{"compound": "bare Ta(110)", "system": "ordered monolayer of the alcohol C8H18O (R-OH → RO* + ½ H2, R = octyl), 4.35 molecules per nm², 1 per cell", "method": "r2SCAN+rVV10 on rev-vdW-DF2 geometries", "remark": "this kind of calculation missed its lab check; such changes were mostly too negative", "work function change upon coating [eV]": -2.46}
{"compound": "Ru(cyclo[CCHCHCHCHCH])* → Ru* + cyclo[CCHCHCHCHCH]* on Al/Ru-terminated RuAl(110)", "method": "harmonic transition-state theory on r2SCAN+rVV10//rev-vdW-DF2", "remark": "the same calculation in rev-vdW-DF2 missed its lab check on barriers; the saddle has no imaginary mode on a rigid slab; the slab's lower magnetic state isn't used", "log10(k_rev/s⁻¹) at 300 °C, per site at unit coverages": 9.5}
{"compound": "interstitial hydrogen near the interface between GeO₂ and Ge(110)", "system": "on the a-GeO₂ side, 1.8 Å from interface 2, bonds to O: 1 at charge +1, 1 at charge -1", "method": "hybrid DFT (HSE06)", "remark": "one site in one model; its depth differs with its charge", "net magnetic moment (spin only) in charge state +1 [μ_B]": 0.00, "H–O bond length, the shortest bond of the H atom, in charge state +1 [angstrom]": 1.022, "net atomic charge on the H atom from IAO population analysis, charge state +1 [e]": 0.38}
{"compound": "amorphous Si3N4 with 4.3 NH2 and 4.3 NH per nm²", "system": "band of the antisymmetric deformation of CH3 bonded to Si (6 modes per cell) at the reacting site after the step N-H* + SiMe3(NMe2) → N-SiMe3* + HNMe2, 1.2 nm² cell", "method": "r2SCAN+rVV10", "remark": "such values missed their lab check in r2SCAN+rVV10; one small patch, and a learned potential made the glass; the product may have lower forms", "intensity-weighted average harmonic wavenumber [cm⁻¹]": 1449, "vibrational wavenumber in the harmonic approximation with hydrogen exchanged for deuterium [cm⁻¹]": 1045}
{"compound": "amorphous ternary oxide containing indium and gallium in a mole ratio of 1 to 5", "system": "O atom (bonded to 3 Ga; 3.30 Å from the defect) at an O vacancy holding two H (charge 0; as two H on metals; the missing O was bonded to 3 Ga; nearest metals Ga at 2.0 Å, Ga at 2.1 Å, Ga at 2.5 Å, Ga at 3.4 Å and In at 3.5 Å)", "method": "DFT (r2SCAN)", "remark": "such values missed their lab check; a learned potential made the glass", "nuclear quadrupole coupling constant C_Q of ¹⁷O [MHz]": 6.56, "ηQ": 0.41}
{"compound": "elementary step HCOOH* → HCO* + OH* on the Mo(110) surface precovered by acetylacetonate (2.3 per nm²)", "system": "1.75 nm² cell, acac: acetylacetonate", "method": "optB88-vdW//rev-vdW-DF2", "remark": "the same calculation in rev-vdW-DF2 missed its lab check on clean surfaces' barriers; the layer has a lower arrangement that the search missed", "Ea from the adsorbed reactant [eV]": 0.60}
{"compound": "wurtzite GaN co-doped with Ca (16.7% of cation sites) and Ti (16.7% of cation sites)", "system": "(0001) film, 0% biaxial strain, Ga₃₂Ca₈Ti₈N₄₈ SQS cell, homogeneous polarization switching via the h-BN-like structure", "method": "DFT (PBEsol)", "remark": "the same calculation in r2SCAN+rVV10 missed its lab check; real films switch at far lower fields", "intrinsic coercive field from max. dE/dP along the path, forward switching [MV/cm]": 27.3, "intrinsic coercive field from the maximum slope of the switching path, backward [MV/cm]": 26.6}
{"compound": "ZrSSe (S-Zr-Se from the bottom) on ZrS₂ bilayer as its top layer slides from the AbC AcB into the AbC BaC stacking", "system": "site order bottom to top, uppercase = anion, coherently strained layers", "method": "optB86b-vdW", "remark": "not checked against measurements", "a [angstrom]": 3.680, "Δ(V_vac,top − V_vac,bottom) [mV]": -68.0, "half the magnitude of the change in 2D out-of-plane polarization on switching [pC/m]": 0.301}
{"compound": "2H-MoTe2", "space_group": "P63/mmc", "system": "Co on Mo's site", "method": "r2SCAN+rVV10 with HSE06 band edges", "remark": "a further charge may be stable; this method missed its lab check", "highest stable charge state [e]": 1}
{"compound": "reaction Sc(N(CH3)2)2* → Sc(CH3NCH2)(N(CH3)2)* + H* on Sc/Si-terminated ScSi(010) (axes c < a < b)", "method": "harmonic transition-state theory on RPBE//rev-vdW-DF2", "remark": "the barrier may be too low, as DFT didn't follow the whole path", "log10 k_fwd (s⁻¹) at 200 °C": 7.6, "log10 k_fwd (s⁻¹) at 300 °C": 8.6, "log10 k_fwd (s⁻¹) at 400 °C": 9.2, "log10(k_rev/s⁻¹) at 300 °C, per site at unit coverages": 3.1}
{"compound": "reaction Ni(iPr-amd)2* + H* → Ni(iPr-amd)* + HiPr-amd* on Si-terminated NiSi2(111)", "system": "HiPr-amd: N,N'-diisopropylacetamidine, iPr-amd: N,N'-diisopropylacetamidinate", "method": "optB88-vdW//rev-vdW-DF2", "remark": "the same calculation in rev-vdW-DF2 missed its lab check; the path may rise further; only an estimate, as no saddle converged", "Ea relative to separately adsorbed reactants [eV]": 1.73}
{"compound": "CdTe", "space_group": "F-43m, No. 216", "system": "sheared along [100] on (001), cell otherwise free to relax", "method": "DFT (r2SCAN)", "normal strain εn across the shear plane at γ = 21% [%]": 4.4, "normal strain εn across the shear plane at γ = 24.5% [%]": 6.3, "normal strain εn across the shear plane at γ = 25.8% [%]": 7.2, "normal strain εn across the shear plane at γ = 26.5% [%]": 8.3, "normal strain εn across the shear plane at γ = 26.9% [%]": 8.9, "normal strain εn across the shear plane at γ = 27.4% [%]": 10.3}
{"compound": "ferroelectric Pca2_1 Hf₀.₅Zr₀.₅O₂(001) film sandwiched between Ti-terminated TiN(111) electrodes under short-circuit conditions", "system": "8 cation planes thick, ordered alloy, at +1% biaxial strain, rock-salt TiN strained to fit the film, abrupt single-domain model, polarization counted from cubic fluorite, at the interface that the polarization points away from", "method": "r2SCAN+rVV10", "remark": "not checked against measurements", "vertical distance between the outermost film cations and the electrode's surface plane [angstrom]": 2.76, "buckling of the interfacial electrode plane [angstrom]": 0.17, "areal charge density σ of the nearer electrode half from Bader analysis [e/nm²]": 6.11, "mean Bader charge on the outermost oxygen atoms of the film [e]": -1.41, "maximum protrusion of film oxygen beyond the film's outermost cations [angstrom]": 1.65}
{"compound": "bare, unpassivated (100) TiN", "system": "C atom (in C2H6ClSi; bonded to 3 H and Si; one of 2 alike) of reacted SiMe2Cl2 (split into C2H6ClSi (on Ti) and Cl (on Ti)), adsorbed at a surface density of 0.86 × 10¹⁴ per cm²", "method": "RPBE ΔSCF on r2SCAN+rVV10 geometries", "remark": "its lab check passed, but had no case like this; other products may be lower; the hole is probably overscreened in this small cell", "C 1s BE (vs. EF, one-point calibration to experiment) [eV]": 284.35}
{"compound": "CH₃CH(CH₃)OH adsorbed on Ru(0001) precovered with trimethylenemethane at 2.9 per nm²", "system": "1.02 nm² cell, tmm: trimethylenemethane", "method": "rev-vdW-DF2", "remark": "this method missed its lab check on clean surfaces; it binds differently on the clean surface", "weakening of adsorption relative to the clean surface (positive if weaker) [eV]": 0.57}
{"compound": "adsorbate-free Cu(111)", "system": "C atom (bonded to O and Co, and to Cu of the surface; one of 4 alike) of intact adsorbed dicobalt hexacarbonyl tert-butylacetylene, adsorbed at a surface density of 0.67 × 10¹⁴ per cm²", "method": "PBEsol ΔSCF on r2SCAN+rVV10 geometries", "remark": "its lab check passed, but had no case like this; partly dissociated, with a bond stretched by over 18%", "C 1s BE (vs. EF, one-point calibration to experiment) [eV]": 286.01}
{"compound": "intermediate in the gas-phase ligand metathesis HfF₄ + Ga(CH₃)₃ → Hf(CH₃)F₃ + Ga(CH₃)₂F", "system": "singlet state, old and new bonds both present", "method": "ωB97X-D3(BJ)", "ΔS(298 K, 1 bar) relative to separated reactants [J/(mol K)]": -164.7, "internuclear distance R(Hf–Ga) of the additional bond between the two reactant fragments [angstrom]": 2.78, "Mayer bond order of the additional Hf–Ga bond between the two reactants": 0.12, "internuclear distance R(Hf–C) of the additional bond between the two reactant fragments [angstrom]": 2.72, "Mayer bond order of the additional Hf–C bond between the two reactants": 0.24, "Hirshfeld charge of the first reactant fragment [e]": -0.23}
{"compound": "the aqueous equilibrium [CeF2(H2O)6]⁺ + F⁻ ⇌ [CeF3(H2O)4] + 2 H2O", "method": "PBE0-D3(BJ)/SMD//B3LYP-D4 with 12 explicit outer waters", "remark": "the same calculation in ωB97M-V/SMD missed its lab check; the method's mean absolute error on like measurements is 3.3 log units", "log10 of the stability constant at 25 °C": 0.9}
{"compound": "a-Ta₂O₅ (4.7 OH/nm²)", "system": "surface O atom (bonded to 2 Ta; 1.9 Å below the adsorbate-free surface's top heavy atom) beside the adsorbed product of the step O-H* + TaCl5 → O-TaCl4* + HCl, adsorbed at a surface density of 0.79 × 10¹⁴ per cm²", "method": "PBEsol ΔSCF on r2SCAN+rVV10 geometries", "remark": "its lab check passed, but had no case like this; one small patch, and a learned potential made the glass; the surface is metastable, as it has a lower form; the product may have lower forms", "O 1s binding energy (referenced to the vacuum level of the adsorbate-free surface, calibrated to one measured line) [eV]": 534.75, "O 1s BE shift from the substrate signal [eV]": -0.59}
{"compound": "splitting of the silicon model compound Si(SiH₃)(OH)₂-SiH₃ at the Si-Si bond by the OH⁻ anion in water", "system": "no further explicit waters, etchant at 1 mol/L, associative path", "method": "DLPNO-CCSD(T)/CBS//B3LYP-D4 plus ωB97M-V/SMD solvation", "remark": "this method missed its lab check; with so few waters the barrier may be far off", "largest free energy barrier at 25 °C measured from the reactants or any preceding minimum [kJ mol⁻¹]": 59.0, "log10 of the reaction rate per bond in 1/s from the Eyring equation at 25 °C with 1 M etchant": 2.5}
{"compound": "amorphous InGaZnO_x (In/Ga/Zn molar ratio 10/1/1)", "system": "O atom (bonded to 4 In; 3.01 Å from the defect) at interstitial H (charge -1; as a hydroxyl; nearest metals In at 2.5 Å, In at 2.7 Å, In at 2.8 Å, Ga at 2.8 Å and Ga at 2.9 Å)", "method": "LAK on r2SCAN geometries", "remark": "such values missed their lab check; a learned potential made the glass; it may ionize in a larger cell; metals trap two of the electrons, and in HSE06 such forms are almost never as stable as charge +1", "nuclear quadrupole coupling constant C_Q of ¹⁷O [MHz]": -2.90}
{"compound": "the gas-phase dissociative ionization e⁻ + ZnEt2(AsH3) → ZnEt2 + AsH3⁺ + 2 e⁻", "method": "CCSD(T)//ωB97X-D3(BJ)", "remark": "not checked against measurements", "thermodynamic threshold energy at 0 K [eV]": 9.79}
{"compound": "SiH3Cl adsorbed on Si-terminated TaSi2(10-12) precovered with 11.8 Si per nm²", "system": "1.53 nm² cell", "method": "r2SCAN+rVV10//rev-vdW-DF2", "remark": "the same calculation in rev-vdW-DF2 missed its lab check on clean surfaces; it may split as it lands; it binds differently on the clean surface", "weakening of adsorption relative to the clean surface (positive if weaker) [eV]": 0.61}
{"compound": "the gas-phase reaction Ru(CO)4(NMe3) → Ru(CO)4 + NMe3", "method": "a collision-limit estimate on r2SCAN-D4//PBE0-D3(BJ)", "remark": "not checked against measurements", "upper limit of log10 k∞ (k∞ in s⁻¹) at 200 °C": 8.1, "upper limit of log10 k∞ (k∞ in s⁻¹) at 300 °C": 10.1, "upper limit of log10 k∞ (k∞ in s⁻¹) at 400 °C": 11.5}
{"compound": "near-interfacial O_i defect in an a-La₂O₃/a-SiO₂ stack", "system": "interface 1, depth 3.2 Å into a-La₂O₃, CN(La) = 4 and CN(O) = 1 for charge +2, CN(La) = 4 for charge -2", "method": "hybrid DFT (HSE06)", "remark": "one site in one model; includes a wider rearrangement of the stack; the defect moves or rebonds away from this site; not converged with the cell's size; its depth differs with its charge; this method missed its lab check", "trap energy ET − EV for the +2/-2 transition, with respect to the a-La₂O₃ valence band [eV]": 1.54, "trap level (+2/-2) below EC of a-La₂O₃ [eV]": 3.19, "trap energy ET − EV for the +2/-2 transition, with respect to the a-SiO₂ valence band [eV]": 3.65, "trap level (+2/-2) below EC of a-SiO₂ [eV]": 3.83}
{"compound": "the reaction Si3H8* → SiH3SiHSiH3* + H* on Si-terminated tetragonal WSi2(112) precovered with 9.6 Si per nm²", "system": "1.24 nm² cell", "method": "rev-vdW-DF2", "remark": "this method missed its lab check on clean surfaces' barriers; the surface itself rearranges", "reverse activation barrier from the separately adsorbed products [eV]": 1.18}
{"compound": "monoclinic HfO₂", "system": "yttrium–lithium defect pair (Y_Hf–Liᵢ), charge +1, spin 1/2, about C1 symmetry, nucleus: O with 3 Hf at 2.03 to 2.18 Å, 2.75 Å from the atom with the most spin", "method": "r2SCAN on HSE06 geometries", "remark": "a lower, rearranged state exists; in a test radical the isotropic part was over 25% off the all-electron value", "isotropic ¹⁷O HFCC [MHz]": -11.6, "axial component of the ¹⁷O hyperfine tensor, (A∥ − A_iso)/2 [MHz]": -10.7}
{"compound": "reaction Al(CH3CH(CH2)CH3)2(Cp)* → Al(CH3CH(CH2)CH3)2* + (Cp)* on Al/Cu-terminated η2-CuAl(001) (axes b < c < a)", "method": "rev-vdW-DF2", "remark": "this method puts whole depositions too far uphill; an adsorbate's ring lies on the surface, and has nearly left its metal", "energy of reaction with all species adsorbed separately [eV]": -0.32}
{"compound": "cubic Y₂O₃", "space_group": "Ia-3, No. 206", "system": "nitrogen–vacancy defect pair (N_O–V_Y), charge 0, spin 1, on the Y site with 6 O at a mean 2.28 Å, about C1 symmetry, nucleus: N with 1 O at 1.26 Å and 2 Y at 2.70 to 2.75 Å, part of the defect and with the most spin", "method": "hybrid DFT (HSE06)", "¹⁴N principal hyperfine coupling constant (smallest in magnitude) [MHz]": -14.7, "nitrogen-14 hyperfine interaction tensor eigenvalue with the middle absolute value [MHz]": 39.1, "principal ¹⁴N hyperfine coupling constant of largest magnitude [MHz]": 41.8, "core spin-polarisation contribution to the ¹⁴N Fermi contact term [MHz]": -35.2}
{"compound": "TiN(001)/amorphous SiO₂/TiN(001) with an excess of 1.7 O atoms nm⁻²", "system": "O atom (bonded to 1 Si at 1.61 Å and 1 Ti at 1.96 Å with an angle of 130°; 2.4 Å from the defect's centre; 2.0 Å into the amorphous SiO2 from the electrode's outer plane) at an O vacancy (2.0 Å into the amorphous SiO2 from the electrode's outer plane) in a stack", "method": "r2SCAN ΔSCF", "remark": "atoms' shifts narrowly missed their lab check; one small model of the interface", "ΔBE (O 1s, same atom, with defect minus without) [eV]": -0.15}
{"compound": "bare Co(0001)", "system": "Cl atom (bonded to 3 Co of the surface) of the adsorbed product of the step TiCl4 → TiCl3* + Cl*, coverage 1.19 per nm²", "method": "r2SCAN on r2SCAN+rVV10 geometries", "remark": "the product may have lower forms", "Bader atomic charge q(Cl) in the electronic ground state [e]": -0.54, "Bader charge of Cl with the core hole (hole charge included) [e]": -0.04, "number of electrons gained by the adsorbate on core-hole formation from Bader analysis, which overestimates the charge transfer": 0.58}
{"compound": "reaction CH₃N(CH₂)CH₂* → CH₃NCH₂* + CH₂* on Al/Cu-terminated θ-CuAl₂(101)", "method": "RPBE//rev-vdW-DF2", "Ea from the adsorbed reactant [eV]": 1.23}